DFT results

Q: What does r2SCAN with HSE06 band edges give for CuAl2 on GaN(000-1) (remark: this method failed its lab check)?
A: The Schottky barrier height for electrons is 0.40 eV and the Schottky barrier height for holes is 2.75 eV.

Q: What does r2SCAN with HSE06 band edges give for BP (001) contacted by CoSi₂ (remark: this method failed a lab check: a barrier's change between two contacts on one III–V crystal; this method failed a lab check: a barrier's change between two nitrides or other such compounds on Si or Ge)?
A: The Schottky barrier height for electrons is 1.05 eV and the Schottky barrier height for holes is 0.90 eV.

Q: What does r2SCAN+rVV10 with HSE06 band edges give for rock-salt MgO (100) contacted by hexagonal Co (0001) (remark: this method failed a lab check: a barrier's change between two metals on one substrate)?
A: The Schottky barrier height for electrons is 3.56 eV and the Schottky barrier height for holes is 3.13 eV.

Q: What does r2SCAN with HSE06 band edges give for BAs (001) contacted by CuAl (remark: this method failed its lab check)?
A: The Schottky barrier height for electrons is 1.18 eV and the Schottky barrier height for holes is 0.58 eV.

Task: estimate the r2SCAN with HSE06 band edges result for InAs (100) contacted by Sn (remark: this method failed a lab check: a barrier's change between two contacts on one III–V crystal; this method failed a lab check: a barrier's change between two nitrides or other such compounds on Si or Ge).
Answer: Schottky barrier height for electrons -0.76 eV and Schottky barrier height for holes 1.01 eV

Q: What does r2SCAN+rVV10 with HSE06 band edges give for tetragonal CuBSe₂ (103) contacted by cubic Ir (111) (remark: this method failed a lab check: a barrier's change between two metals on one substrate)?
A: The Schottky barrier height for electrons is 1.74 eV and the Schottky barrier height for holes is 0.61 eV.

Q: What does r2SCAN with HSE06 band edges give for VGe2 on diamond(001) (remark: this method failed its lab check)?
A: The Schottky barrier height for electrons is 3.95 eV and the Schottky barrier height for holes is 1.35 eV.

Q: What does r2SCAN with hybrid band edges give for amorphous Ti0.9Ca0.1O1.9 on GaN (remark: a learned potential made the glass; this method failed a lab check: barrier for electrons)?
A: The electron barrier height is 0.606 eV.

Q: What does r2SCAN+rVV10 with HSE06 band edges give for Ir(111) on Al2SiO5(101) (andalusite structure)?
A: The Schottky barrier height for electrons is 3.40 eV.

Q: What does r2SCAN give for interfacial O interstitial, NiGe(001) on Ge(001) (1.03×10¹⁴ per cm²) (remark: another sort of site lies lower; the Fermi level reaches a band edge; an idealized interface; this method failed its lab check)?
A: The electron barrier height is 0.36 eV and the Schottky barrier height to p-type material, φBp is -0.01 eV.

Q: What does r2SCAN with hybrid band edges give for the amorphous Ga₀.₉La₀.₁O₁.₅/GaN interface (remark: a learned potential made the glass; this method failed a lab check: barrier for electrons)?
A: The electron barrier height is 0.605 eV.

Q: What does r2SCAN with hybrid band edges give for amorphous B0.7Ga0.3O1.29N0.14 on GaAs (remark: a learned potential made the glass; this method failed its lab check)?
A: The electron barrier height is 2.097 eV and the hole barrier height is 3.828 eV.

Q: What does r2SCAN+rVV10 with HSE06 band edges give for hexagonal GaN (101̄0) contacted by orthorhombic YGe (001) (remark: this method failed a lab check: a barrier's change between two metals on one substrate)?
A: The Schottky barrier height for electrons is 0.93 eV and the Schottky barrier height for holes is 2.27 eV.

Q: What does r2SCAN with HSE06 band edges give for Y5Si3 on CdSe(10-10) (remark: this method failed its lab check)?
A: The Schottky barrier height for electrons is -0.30 eV and the Schottky barrier height for holes is 1.72 eV.

Task: estimate the r2SCAN with hybrid band edges result for amorphous Nb0.6La0.4O2.1 on GaN (remark: a learned potential made the glass; this method failed a lab check: barrier for electrons).
Answer: electron barrier height 1.191 eV

Q: What does r2SCAN with HSE06 band edges give for diamond (111) contacted by MgPd (remark: this method failed its lab check)?
A: The Schottky barrier height for electrons is 4.08 eV and the Schottky barrier height for holes is 1.22 eV.

Q: What does r2SCAN with HSE06 band edges give for MgIn on SiGe(001) (remark: this method failed its lab check)?
A: The Schottky barrier height for electrons is 0.58 eV and the Schottky barrier height for holes is 0.46 eV.

Q: What does r2SCAN+rVV10 with HSE06 band edges give for orthorhombic InPO₄ (112) contacted by tetragonal CuAl₂ (211) (remark: this method failed a lab check: a barrier's change between two metals on one substrate)?
A: The Schottky barrier height for electrons is 0.81 eV and the Schottky barrier height for holes is 3.72 eV.

Q: What does r2SCAN+rVV10 with HSE06 band edges give for R-3m Pt2Te3(0001) on P-3m1 Pr2O2Se(0001) (remark: this method failed a lab check: a barrier's change between two metals on one substrate; 4f levels left out)?
A: The Schottky barrier height for electrons is 2.45 eV and the Schottky barrier height for holes is 0.55 eV.

Q: What does r2SCAN with HSE06 band edges give for GaAs (100) contacted by Hf₂Ga₃ (remark: this method failed its lab check)?
A: The Schottky barrier height for electrons is 0.53 eV and the Schottky barrier height for holes is 0.69 eV.

Q: What does r2SCAN with HSE06 band edges give for GaN (0001̄) contacted by Er (remark: this method failed its lab check; 4f levels left out)?
A: The Schottky barrier height for electrons is 0.64 eV and the Schottky barrier height for holes is 2.51 eV.

Task: estimate the r2SCAN with HSE06 band edges result for SiGe (110) contacted by YRh (remark: this method failed its lab check).
Answer: Schottky barrier height for electrons 0.61 eV and Schottky barrier height for holes 0.43 eV

Task: estimate the r2SCAN+rVV10 with HSE06 band edges result for R-3m PdCoO2(01-12) on Ia-3 Gd2O3(110) (remark: this method failed a lab check: a barrier's change between two metals on one substrate; 4f levels left out).
Answer: Schottky barrier height for electrons 2.94 eV and Schottky barrier height for holes 2.45 eV

Task: estimate the r2SCAN+rVV10 with HSE06 band edges result for hexagonal MnTe (101̄2) contacted by tetragonal Sn (110) (remark: this method failed a lab check: a barrier's change between two metals on one substrate).
Answer: Schottky barrier height for electrons 0.74 eV and Schottky barrier height for holes 0.32 eV

Task: estimate the r2SCAN result for W in place of Ti at the interface of C49-TiSi2(131) on Si(111) (1.3×10¹⁴ per cm²) (remark: an idealized interface; this method failed its lab check).
Answer: electron barrier height 0.65 eV and Schottky barrier height to p-type material, φBp 0.13 eV

Q: What does r2SCAN+rVV10 with HSE06 band edges give for P63/mmc Cd(0001) on P-1 CaGe2O5(10-1) (remark: this method failed a lab check: a barrier's change between two metals on one substrate)?
A: The Schottky barrier height for electrons is 2.09 eV and the Schottky barrier height for holes is 2.58 eV.

Task: estimate the r2SCAN+rVV10 with HSE06 band edges result for orthorhombic In₄Se₃ (010) contacted by cubic VN (100) (remark: this method failed a lab check: a barrier's change between two metals on one substrate).
Answer: Schottky barrier height for electrons 0.17 eV and Schottky barrier height for holes 0.45 eV

Q: What does r2SCAN+rVV10 with HSE06 band edges give for tetragonal ZrO₂ (100) contacted by CsCl-type ThTe (100) (remark: this method failed a lab check: a barrier's change between two metals on one substrate)?
A: The Schottky barrier height for electrons is 0.54 eV and the Schottky barrier height for holes is 5.15 eV.

Q: What does r2SCAN+rVV10 with HSE06 band edges give for hexagonal GaN (112̄0) contacted by cubic Ir (100) (remark: this method failed a lab check: a barrier's change between two metals on one substrate)?
A: The Schottky barrier height for electrons is 1.49 eV and the Schottky barrier height for holes is 1.71 eV.
Experimentally, Ir on GaN has a Schottky barrier for electrons of 0.69 eV.

Q: What does r2SCAN with HSE06 band edges give for BAs (110) contacted by La₃In (remark: this method failed its lab check)?
A: The Schottky barrier height for electrons is 1.44 eV and the Schottky barrier height for holes is 0.32 eV.

Q: What does r2SCAN with hybrid band edges give for amorphous Ti0.9P0.1O2.05 on InP (remark: a learned potential made the glass; this method failed its lab check)?
A: The electron barrier height is 1.462 eV and the hole barrier height is 2.32 eV.

Task: estimate the r2SCAN+rVV10 with HSE06 band edges result for tetragonal CdAs₂ (100) contacted by cubic LuPd (111) (remark: this method failed a lab check: a barrier's change between two metals on one substrate).
Answer: Schottky barrier height for electrons 0.27 eV and Schottky barrier height for holes 0.64 eV